Simulation summary

We ran r2SCAN on a free-standing 1.56 nm diameter [111] nanowire of RuAl (Pm-3m) (74 atoms per repeat, as Al37Ru37, 300 K, current along the wire) (remark: not checked against measurements; magnetic here, unlike the bulk, perhaps spuriously; functionals differ widely on its moments; the k-mesh may miscount a channel) and found that its G$_{ball}$ (ΔE$_{F}$ = -0.2 eV) is 14.8 G₀, its G$_{ball}$ (ΔE$_{F}$ = -0.1 eV) is 14.8 G₀, its G$_{ball}$ (ΔE$_{F}$ = +0.1 eV) is 11.8 G₀ and its G$_{ball}$ (ΔE$_{F}$ = +0.2 eV) is 12.6 G₀.
When Zn on Si's site in diamond cubic Si (Fd-3m) (charge -1, spin 1/2, about Cs symmetry, nucleus: Zn with 4 Si at 2.35 to 2.50 Å, part of the defect, 2.5 Å from the atom with the most spin) is calculated with DD-PBE0 on HSE06 geometries, the quadrupole coupling constant of ⁶⁷Zn is 31.6 MHz and the net spin within the atom's Voronoi cell is 0.113 electrons.
When the reaction HfCl4 → HfCl3* + Cl* at a full inhibitor layer of aniline (bound by aniline → C6H6N* + H*; 1.4 per nm²), less one molecule per cell, on dehydrated amorphous SiO$_{2}$ with 1.4 free OH groups per nm² and strained, exposed Si atoms (1.45 nm² slab cell, gas phase at 10 Pa) is calculated with transition-state theory on r2SCAN+rVV10 (remark: not checked against measurements; one patch of a glass that a learned potential made; the slab has a lower form; with estimated vibrations), the base-10 logarithm of the per-site net rate in s⁻¹ at 150 °C, assuming no competing reactions is 4.1, the base-10 logarithm of the per-site net rate in s⁻¹ at 250 °C, assuming no competing reactions is 4.1 and the base-10 logarithm of the per-site net rate in s⁻¹ at 350 °C, assuming no competing reactions is 4.1.
When a single N-for-O substitution in an amorphous oxide with cation composition In:Ga:Zn = 5:1:6 (O site, first coordination shell in the undefected structure: 2 Zn (1.90, 1.93 Å) + 1 In (2.09 Å)) is calculated with HISS (remark: a learned potential made the glass; not checked against measurements, and a related check on crystals missed; a single hole may be bound too weakly; one site in one model), the (0/+) donor level below the conduction band is 1.43 eV, the (−/0) acceptor level below the conduction band is 0.72 eV, the (0/+) donor level above the valence band is 1.68 eV and the (−/0) acceptor level above the valence band is 2.38 eV.
We ran r2SCAN on tungsten (Im$\bar{3}$m) and found that its lattice parameter along the a axis is 3.167 Å. Experiment gives W (Im-3m) a = 3.17 Å (bcc, 298 K).
We ran HSE06+rVV10 on r2SCAN+rVV10 geometries on one Ti atom on free-standing monolayer 1H-MoTe2 with one Mo vacancy (remark: not checked against measurements; the top is a crossing of two electronic states; a trap on the path costs more to leave; leaving the opening costs more) and found that its energy barrier for passing through the monolayer from the landing site is 0.07 eV.
We ran r2SCAN+rVV10 on tetrakis(tert-butoxo)hafnium adsorbed on a full inhibitor layer of (dimethylamino)trimethylsilane (bound by SiMe3(NMe2) + H* → SiC3H9* + C2H7N; 2.5 per nm²) on amorphous HfO2 with 6.7 OH per nm² (1.19 nm² cell) (remark: not checked against measurements; crowded by its periodic images; one patch of a glass that a learned potential made) and found that its adsorption energy for molecular (undissociated) adsorption, negative if favorable is -0.98 eV.
We ran r2SCAN+rVV10//rev-vdW-DF2 on C$_{2}$H$_{6}$ adsorbed on the Hf/N-terminated HfN(100) surface (remark: the same calculation in rev-vdW-DF2 missed its lab check on binding energies; the program warned about an electronic state) and found that its harmonic free energy of adsorption at 10 Pa and 200 °C is 0.62 eV, its harmonic free energy of adsorption at 10 Pa and 300 °C is 0.82 eV and its harmonic free energy of adsorption at 10 Pa and 400 °C is 1.02 eV.
We ran RPBE on tantalum (Im$\bar{3}$m) (remark: not checked against measurements) and found that its ρ₀ × λ, isotropic constant electron mean free path is 4.39 ×10⁻¹⁶ Ω m².
When a Si dangling bond with three Si back-bonds in the near-interface region of Si(001) covered by Si$_{2}$N$_{2}$O (1.0 Å into the Si from interface 2, total charge -1, reaction: Si-H + H in a bond of the channel → bare Si + H2) is calculated with HSE06 (remark: one path at one site in one model; the bonds that change differ from those named; the products have a lower arrangement; this method missed its lab check), the reverse activation energy is 0.80 eV and the total-energy change from initial to final state is 1.21 eV.
When the reaction Br(g) → Br(surface) on initially bare Ge(100), with buckled dimers (p(2×2)), after adsorbing 6.3 Br per nm² (1.28 nm² cell) is calculated with rev-vdW-DF2//r2SCAN+rVV10 (remark: r2SCAN+rVV10 missed its lab check on metals), the mean reaction energy between zero coverage and this coverage is -2.95 eV.
We ran HSE06-D3//r2SCAN+rVV10 on SiH2(NEt2)2 adsorbed on amorphous InGaZnO4 with 6.9 OH per nm² (coverage 0.43 per nm², intact) (remark: not checked against measurements; one small patch, and a learned potential made the glass; the surface is metastable, as it has a lower form; at best metastable, as a reacted form is lower in r2SCAN+rVV10; a bond of the surface opens) and found that its adsorption energy E$_{ads}$ (negative = exothermic) is -1.66 eV.
We ran transition-state theory on optB88-vdW//r2SCAN+rVV10 on the reaction MoO2Cl2 → MoO2Cl* + Cl* at a full inhibitor layer of 1,2,4-triazole (bound by triazole → C2H3N3*; 2.6 per nm²), less one molecule per cell, on bare molybdenum(110) (1.54 nm² slab cell, gas phase at 10 Pa) (remark: not checked against measurements; an upper limit; with estimated vibrations) and found that its log10 of the reactive sticking probability at 400 °C is 0.0.
We ran PBEsol on substitutional S on the Cu site at the 1/2⟨110⟩ edge dislocation in copper (Fm$\bar{3}$m) (Burgers vector b = 1/2⟨110⟩, ξ = ⟨112⟩, glide on (111), linear defect density of 1 per 8.7 Å) (remark: the same calculation in r2SCAN missed its lab check) and found that its defect–dislocation interaction energy, with attraction counted as positive is 0.26 eV.
When Be-doped GaN (P63mc, 1.39% of Ga sites substituted, 6.1×10²⁰ cm⁻³) (periodic neutral impurities, r2SCAN lattice of the undoped host, spin-orbit coupling neglected) is calculated with LAK on r2SCAN geometries (remark: the same calculation in HSE06 missed its lab check), the blue shift of the absorption edge is 0.146 eV, the hole optical effective mass is 1.52 m_e and the unscreened plasma frequency is 0.743 eV.
When a Ga atom (bonded to 4 O; 3.73 Å from the defect) at an O vacancy (charge +2; the missing O was bonded to 1 In, 1 Ga and 2 Zn; nearest metals Ga at 2.0 Å, Zn at 2.1 Å, Zn at 2.6 Å, In at 2.7 Å and Zn at 3.2 Å) in non-crystalline In–Ga–Zn oxide with [In]:[Ga]:[Zn] = 1:1:4 is calculated with HSE06 on r2SCAN geometries (remark: such values missed their lab check; a learned potential made the glass; includes a lasting rearrangement of the glass), the ⁷¹Ga quadrupole coupling constant (C_Q) is 9.6 MHz.
When gaseous TaPhF4 (name: tetrafluoro(phenyl)tantalum) is calculated with ωB97M-V//ωB97X-D3(BJ), the C 2p character of the orbital vacated on vertical ionization is 98 % and the r$_{rms}$ (ionized orbital, vertical ionization) is 1.8 Å.
When the etch step (*N)2(*NH)GeF + HCl(g) → (*N)2GeClF···*NH2 (HCl adding across the Ge-N back bond (to *NH); Ge in place of the reacting Si atom) on β-Si3N4(0001) with 6.0 NH2 and 6.0 NH per nm² (1.50 nm² cell) is calculated with HSE06-D3(BJ)//r2SCAN+rVV10 (remark: r2SCAN+rVV10 missed its lab check on barriers; a higher saddle may lie on the way), the TS energy relative to isolated reactants is 0.24 eV and the activation energy E$_{a}$ of the reverse reaction from an intermediate is 0.99 eV.
When D023 zirconium trialuminide is calculated with optB88-vdW//rev-vdW-DF2 (remark: not checked against measurements), the free energy of formation at 200 °C from harmonic phonons is -0.465 eV atom⁻¹, the free energy of formation at 300 °C from harmonic phonons is -0.459 eV atom⁻¹ and the free energy of formation at 400 °C from harmonic phonons is -0.452 eV atom⁻¹.
When the Langmuir–Hinshelwood step Si$_{2}$H$_{6}$* + F* → SiH$_{3}$SiH$_{2}$* + HF* on the Si termination of RhSi(011) (structure type MnP, lattice constants b < a < c) is calculated with harmonic transition-state theory on optB88-vdW//rev-vdW-DF2 (remark: the same calculation in rev-vdW-DF2 missed its lab check on barriers; an adsorbate has partly split; the barrier may be far too high, as the path may not begin at the reactant's lowest pose; probably too high; only an estimate, as no saddle converged), the 300 °C reverse rate constant per site at unit coverages, log10(k/s⁻¹) is 10.0.
When a Zn atom (bonded to 3 O; to 4 O without the defect; 2.91 Å from the defect) at an O vacancy holding two H (charge +2; as one H on metal and a hydroxyl; the missing O was bonded to 2 In and 2 Zn; nearest metals Zn at 1.8 Å, In at 2.1 Å, In at 2.4 Å, Zn at 3.0 Å and Ga at 3.4 Å) in non-crystalline In–Ga–Zn oxide with [In]:[Ga]:[Zn] = 1:1:2 is calculated with LAK on r2SCAN geometries (remark: such values missed their lab check; a learned potential made the glass), the ⁶⁷Zn NMR quadrupolar coupling parameter C_Q is 56.1 MHz.
When SiN(C(CH$_{3}$)(NCH$_{3}$))(CH$_{3}$)(ad) on the ruthenium (10$\bar{1}$5) crystal face is calculated with r2SCAN+rVV10//rev-vdW-DF2 (remark: the same calculation in rev-vdW-DF2 missed its lab check), the formation energy with CH$_{4}$(g), NH$_{3}$(g), SiH$_{4}$(g) and H$_{2}$(g) as reference species is 0.31 eV.
When an O atom (bonded to 2 Ga and 1 Zn; to 1 In, 2 Ga and 1 Zn without the defect; 2.54 Å from the defect) at interstitial H (charge -1; as a hydroxyl; nearest metals Zn at 2.5 Å, Zn at 2.5 Å, Zn at 2.6 Å, In at 2.7 Å and In at 2.7 Å) in non-crystalline In–Ga–Zn oxide with [In]:[Ga]:[Zn] = 2:1:3 is calculated with r2SCAN (remark: not checked against measurements; a learned potential made the glass; metals trap two of the electrons, and in HSE06 such forms are almost never as stable as charge +1; includes a lasting rearrangement of the glass; without the cell's charged background, about 0.2 eV higher per unit of positive charge; with the core hole its sign may differ), the O 1s BE shift (initial state only) vs. mean O BE of the defect-free film is 0.01 eV and the ΔE$_{B}$(O 1s, initial state) with respect to the same site in the defect-free cell is -0.27 eV.
When an In atom (neighbours O at 2.05, 2.12, 2.18, 2.23, 2.27 and 2.35 Å; nearest metal Zn at 3.07 Å) in non-crystalline In–Ga–Zn oxide with [In]:[Ga]:[Zn] = 3:1:2 (pristine, quenched model 6) is calculated with r2SCAN ΔSCF (remark: not checked against measurements; a learned potential made the glass), the In 3d BE shift vs. mean In BE of the defect-free film is -0.09 eV.